Computed values

At the r²SCAN level, Li2LaInSe4 [I-42m] shows an optical dielectric constant calculated with r2SCAN of 6.78. According to r²SCAN, Be3TaN3 [P-6m2] has a crystal density of 7.44 g/cm^3 and a cohesive energy per atom of 5.96 eV atom⁻¹. At the r2SCAN+rVV10 level, GaCH3Te [P3m1] shows a net magnetic moment μ of 0.0 μB per atom. At the r²SCAN level, Cs3Ta2As4O12Cl [R-3m] shows a crystal density of 4.96 g/cm^3, an energy relative to competing phases of 23 meV/atom and a cohesive energy per atom of 5.03 eV atom⁻¹.